First-principles data

We ran LDA on a nanosheet of BrIn and found that its average two-dimensional elastic modulus E_2D is 11.82 N/m. When a nanosheet of SSeZr is calculated with GFN1-xTB (tight binding), the average two-dimensional elastic modulus E_2D is 45.15 N/m. We ran PBE on a nanosheet of BSb and found that its average two-dimensional elastic modulus E_2D is 87.75 N/m. When a nanosheet of MoTe2 is calculated with PBEsol, the average two-dimensional elastic modulus E_2D is 87.56 N/m. We ran PBE on a nanosheet of InTe and found that its average two-dimensional elastic modulus E_2D is 38.35 N/m. We ran GFN1-xTB (tight binding) on a sheet of Si and found that its average two-dimensional elastic modulus E_2D is 56.98 N/m. When a nanosheet of GeSe is calculated with CHGNet 0.3.0 (machine-learned potential) (remark: doubtful: it relaxed to a cell whose proportions differ from the given one's by over 8%), the average two-dimensional elastic modulus E_2D is 15.57 N/m. When a nanosheet of BiS3Sb is calculated with MACE-MPA-0 (machine-learned potential), the average two-dimensional elastic modulus E_2D is 49.63 N/m. When a nanosheet of CdI2 is calculated with r²SCAN+D3(BJ), the average two-dimensional elastic modulus E_2D is 26.05 N/m. We ran PET-MAD-S 1.6 (machine-learned potential) on a nanosheet of BP and found that its average two-dimensional elastic modulus E_2D is 142.5 N/m. We ran CHGNet 0.3.0 (machine-learned potential) on a sheet of NbSe2 and found that its average two-dimensional elastic modulus E_2D is 33.84 N/m. We ran PBEsol on a nanosheet of SeTeW and found that its average two-dimensional elastic modulus E_2D is 109.7 N/m. When a sheet of InGaSe2 is calculated with SevenNet-0 (machine-learned potential), the average two-dimensional elastic modulus E_2D is 40.35 N/m. We ran PBEsol on a sheet of PbCl2 and found that its average two-dimensional elastic modulus E_2D is 15.59 N/m. We ran PBEsol on a nanosheet of MoSeTe and found that its average two-dimensional elastic modulus E_2D is 99.99 N/m. We ran PBE on a sheet of Bi2SeTe2 and found that its average two-dimensional elastic modulus E_2D is 55.45 N/m.